First-principles data

## CaAg2O4 (space group No. 88)
r²SCAN results
volume per atom: 13 Å^3/atom

## Ir3Zn (space group No. 166)
GGA-PBEsol results
ρ_calc: 19.20 g/cm³
energy above the lowest-energy combination of other phases: 44 meV/atom
total DOS at the Fermi energy: 0.89 per eV per atom

## La5Pd2Sb (space group No. 140)
r²SCAN results
shear modulus: 12 GPa
Young's modulus E: 33 GPa

## Mg8InSb7F40 (space group P1)
HSE06 results
calculated band gap: 5.5 eV

## D019 Fe3Sn(0001) surface (space group No. 194), slab: large
RPBE results
COOH adsorption energy (RPBE): -0.54 eV
HCOO adsorption energy (RPBE): -1.14 eV
ΔE_COOH* − ΔE_HCOO* calculated with RPBE: 0.60 eV

## SrHf(AsO4)2 (space group No. 12)
HSE06 results
calculated band gap: 5.9 eV

## CuHg2InS4(114) surface (space group No. 82)
r²SCAN+rVV10 results
γ_surf: 0.6 J/m2

## RuIn3 (space group P42/mnm)
evGW0 from r²SCAN results
E_g^dir (evGW₀): 0.90 eV

## orthorhombic SrHfO3 (space group No. 62), O self-interstitial
r²SCAN results
single-atom oxygen binding energy in the host: -1.05 eV
volume occupied by a single inserted O atom: 6.4 Å^3
ΔM_tot of the cell on adding one O atom: 0.00 μ_B

## Pt5In2 (space group No. 66)
r²SCAN results
calculated band gap: 0.0 eV

## NbSi (space group No. 63)
GGA-PBEsol results
shear modulus: 103 GPa
Young's modulus E: 264 GPa

## W2N3 (space group No. 194)
r²SCAN+D4 results
volume per atom: 11 Å^3/atom

## BaCu2SnS4(0001) surface (space group No. 152)
r²SCAN+rVV10 results
γ_surf: 0.7 J/m2

## Ba4Hf3O10 (space group No. 139)
r²SCAN+rVV10 results
elongation ratio of the Wulff shape: 1
flatness of the equilibrium crystal habit: 1.726
fraction of the Wulff shape covered by the predominant {hkl} family: 48 %
average surface energy of the equilibrium crystal shape: 1.07 J/m2
formation energy of a 5-nanometer particle: -3.483 eV per atom
sphericity Ψ of the equilibrium particle shape: 0.83

## ordered Hg0.5Cd0.5O (space group No. 12)
r²SCAN results
formation enthalpy: -0.9 eV per atom

## CrTi2O5 (space group P-1)
r²SCAN+U results
maximum local magnetic moment: 2.44 μ_B
magnetic polarization J: 0.00 T
magnetic energy difference ΔE = E_other − E_FM (lowest-energy other order): -12 meV per magnetic atom